Compound, Symmetry, Case, Functional, Remark, Result
CrF2 (chromium fluoride), P21/c, temperature: 300, DFT-HSE06, -, "relative contribution of four-phonon processes to the scattering of heat-carrying modes at 300 K, from the Boltzmann transport equation with HSE06 16.1 %; mean free path above which phonons carry half of the heat at 300 K (Boltzmann transport, HSE06) 8.3 nm"
Ba3LaRuO6 (barium lanthanum ruthenium oxide), R-3c, -, DFT-r2SCAN, -, B0 103 GPa
parsonsite (Pb2UO10P2), -, -, DFT-HSE06, -, net spin moment 0.0 μB per atom
Mg8AlO (magnesium aluminum oxide), P3m1, -, DFT-r2SCAN, -, enthalpy of formation -0.5 eV/atom
NH4In4IBr4, Cm, -, r2SCAN+rVV10, -, theoretical minimum direct band gap 1.78 eV
ZrNbVWO10, P2, -, r2SCAN+rVV10, -, enthalpy of formation -2.8 eV/atom
AlTiO5B, P21/c, -, r2SCAN+U, -, net spin moment 0.0 μB per atom
Si2O7B2, P321, -, G₀W₀@r2SCAN, -, theoretical lowest direct G₀W₀ quasiparticle gap including SOC 9.74 eV; theoretical G₀W₀+SOC gap difference Eg(direct) − Eg(fundamental) 0.17 eV
Cs7Rb2AuO (cesium rubidium gold oxide), Cmcm, -, DFT-r2SCAN, the magnetic order is undecided, largest atomic magnetic moment 0.02 μ_B; spontaneous magnetization 0.00 T; absolute value of the spin polarization at EF 0.00 %
BiScAlTe3 (bismuth scandium aluminum telluride), P-3m1, -, r2SCAN+D4, -, density 5.54 g/cm³; energy above the convex hull of competing phases 44 meV atom⁻¹
(100)-oriented Pt2GeP2S surface, Pc, -, DFT-r2SCAN, may be polar, E_surf 1.2 J/m2
InGe3Te, P63mc, -, DFT-HSE06, -, theoretical bandgap 0.4 eV
Sn3TaO8 (tin tantalum oxide), Immm, "wavelength: 633, thickness: 10", DFT-r2SCAN, -, average interband ε2 from 800 to 2500 nm 4.9
Mg3TiO4 (magnesium titanium oxide), I4/mmm, -, r2SCAN+U, -, atomic volume 10 Å³/atom
Ca2MoO5 (calcium molybdenum oxide), C2, -, DFT-r2SCAN, -, "a-axis lattice thermal conductivity at 300 K (r2SCAN, phonon BTE) 5.92 W/(m·K); κ_lat,b (300 K, BTE, r2SCAN) 3.86 W/(m·K); phonon thermal conductivity along the c axis at 300 K from r2SCAN Boltzmann transport calculations 6.18 W/(m·K); phonon mean free path at 50% cumulative lattice thermal conductivity at 300 K (BTE, r2SCAN) 27.5 nm; direction-averaged phonon thermal conductivity of the isotopically pure crystal at 300 K from the Boltzmann transport equation with r2SCAN 4.97 W/(m·K); four-phonon scattering rate of heat-carrying phonons normalized to their total rate at 300 K (Boltzmann equation, r2SCAN functional) 8.9 %"
Sc15Ti16N32 (scandium titanium nitride), P-4m2, -, DFT-r2SCAN, -, shear modulus G 184 GPa; Young's modulus E 442 GPa
Mg4SiAs, Cmmm, -, DFT-r2SCAN, -, enthalpy of formation -0.2 eV/atom
Ru3Ti3AsP2, Cm, -, r2SCAN+rVV10, -, enthalpy of formation -1.0 eV/atom
WB2S4, R-3m, temperature: 300, Boltzmann equation in r2SCAN+rVV10, -, "mean κ_lat at T = 300 K obtained by solving the phonon Boltzmann equation with r2SCAN force constants 141.45 W/(m·K); r2SCAN+vdW average phonon linewidth-to-frequency ratio at 300 K 0.2 %; Wigner coherence term as a fraction of the total lattice thermal conductivity at 300 K (r2SCAN, Boltzmann transport) 0.00 %"
Fe8OsAl6Si9 (iron osmium aluminum silicide), P-1, temperature: 300, "Boltzmann equation in PET-MAD, on a structure that the potential relaxed and DFT didn't", -, "direction-averaged lattice thermal conductivity at 300 K from the phonon BTE with a machine-learning interatomic potential 5.49 W/(m·K); largest eigenvalue of the κl tensor at 300 K (MLIP + BTE) 6.17 W/(m·K); lattice contribution to the thermal conductivity at 300 K, minimized over direction (Boltzmann equation, ML interatomic potential) 4.95 W/(m·K); κL anisotropy (max/min) at 300 K from the phonon BTE with an ML potential 1.25; orientation-averaged phonon thermal conductivity at 300 K excluding phonon-isotope scattering (BTE with MLIP force constants) 5.54 W/(m·K); mean frequency-normalised phonon linewidth at 300 K from MLIP-based Boltzmann transport 1.00 %"
Nb4VO5 (niobium vanadium oxide), P4/mmm, -, DFT-PBEsol, -, enthalpy of formation -2.1 eV/atom
Ge4TeO11, P-1, temperature: 300, DFT-r2SCAN, -, "largest eigenvalue of κ_lat (r2SCAN, phonon BTE, T = 300 K) 15.14 W/(m·K); direction-averaged phonon thermal conductivity of the isotopically pure crystal at 300 K from the Boltzmann transport equation with r2SCAN 13.02 W/(m·K); four-phonon scattering rate of heat-carrying phonons normalized to their total rate at 300 K (Boltzmann equation, r2SCAN functional) 2.8 %; phonon mean free path at 50% cumulative lattice thermal conductivity at 300 K (BTE, r2SCAN) 62.2 nm; a-axis lattice thermal conductivity at 300 K (r2SCAN, phonon BTE) 10.64 W/(m·K); κ_lat,b (300 K, BTE, r2SCAN) 13.16 W/(m·K)"
CaPt2AuB (calcium platinum gold boride), P4mm, -, "phonons alone in r2SCAN, at 300 K", -, r2SCAN electron mean free path at 300 K 35.5 nm
SrGe3Si4, Cm, -, DFT-r2SCAN, -, net spin moment 0.0 μB per atom
MgSn4Te5 (magnesium tin telluride), C2/m, "temperature: 600, bands: hse06, carriers: holes, doping: 19", phonons at Γ and the response to a field (r2SCAN+rVV10), -, εs (AMSET input) 347.2; effective polar optical phonon energy 16 meV
CaYPS, R3m, (11-20) surface, r2SCAN+rVV10, -, E_surf 1.4 J/m2
Bi2In4S9 (bismuth indium sulfide), P21/m, -, DFT-HSE06, -, theoretical minimum direct band gap 2.55 eV
Ti4MoN2, I4/mmm, -, DFT-r2SCAN, -, enthalpy of formation -1.2 eV/atom
BiZrNbO6, Pna21, -, HSEsol, without LO-TO splitting, highest-frequency Γ mode without LO–TO splitting 859 cm-1
CaNiGe2 (calcium nickel germanide), Cmcm, -, DFT-r2SCAN, -, ρ(300 K) for 8 nm × 8 nm wire from r2SCAN 28.0 μΩ-cm
Ca5Pb3Zr8O24, Pmc21, -, DFT-HSE06, -, theoretical minimum direct band gap 4.47 eV
KCuO (potassium copper oxide), Cmcm, (110) slab, DFT-r2SCAN, -, E_surf 0.3 J/m2